bare tetragonal SrTiO3(001), TiO2-ended, recoil ejection of Sr from the surface, Sr atom 1.85 Å below the topmost atom, with 12 Sr-O bonds to the surface, recoil along the outward surface normal, 1.21 nm² cell, 0 K by r2SCAN → average Sr-O bond length to the surface before the kick 2.76 Å, q$_{Bader}$ of the kicked Sr (before the kick) 1.62 e, pre-recoil average Bader net charge of the oxygen atoms bonded to it -1.25 e